vacant O site with NH introduced, near the interface of amorphous HfO₂ on amorphous SiO₂, d_int = 0.3 Å (in a-HfO₂, from interface #1)
functional: HSE06
remark: one site in one model; a metastable level; includes a wider rearrangement of the stack; this method missed its lab check
transition level above valence band of amorphous HfO2 (-1/-2): 3.89 eV

an O vacancy near the interface of amorphous HfO2 on amorphous Al2O3, 0.9 Å into the amorphous Al2O3 from interface 1, at a site bonded to 2 Al + 1 Hf
functional: HSE06
remark: one site in one model; a metastable level; a lower structure may be missing; this method missed its lab check
transition level above valence band of amorphous HfO2 (+2/+1): 3.96 eV
transition level below conduction band of amorphous HfO2 (+2/+1): 1.59 eV
transition level above valence band of amorphous Al2O3 (+2/+1): 4.08 eV
transition level below conduction band of amorphous Al2O3 (+2/+1): 1.36 eV